Crystal & Case & Method & Remark & Initial-state contribution to the O 1s binding energy shift from the average over O atoms in the defect-free film [eV] & Initial-state oxygen 1s core-electron binding energy minus that of the same atom without the defect [eV] \\
\hline
amorphous ternary oxide containing indium and zinc in a mole ratio of 5 to 1 & O atom (bonded to 4 In; 3.09 Å from the defect) at interstitial H (charge -1; as a hydroxyl; nearest metals In at 2.5 Å, In at 2.6 Å, In at 2.6 Å, In at 2.8 Å and In at 2.9 Å) & r2SCAN & not checked against measurements; a learned potential made the glass; it may ionize in a larger cell; metals trap two of the electrons, and in HSE06 such forms are almost never as stable as charge +1; without the cell's charged background, about 0.2 eV higher per unit of positive charge; with the core hole its sign may differ & -0.03 & -0.06 \\
In-Ga-Zn oxide (amorphous, 1:2:1 metal atomic ratio) & O atom (bonded to 1 In, 1 Ga and 1 Zn; 2.84 Å from the defect) at an O vacancy holding one H (charge -1; as H on metal; the missing O was bonded to 1 In, 1 Ga and 1 Zn; nearest metals Zn at 1.7 Å, Ga at 1.9 Å, In at 2.6 Å, Ga at 3.0 Å and Ga at 3.4 Å) & r2SCAN & not checked against measurements; a learned potential made the glass; it may ionize in a larger cell; metals trap two of the electrons, and in HSE06 such forms are almost never as stable as charge +1; without the cell's charged background, about 0.2 eV higher per unit of positive charge; with the core hole its sign may differ & -0.09 & -0.33 \\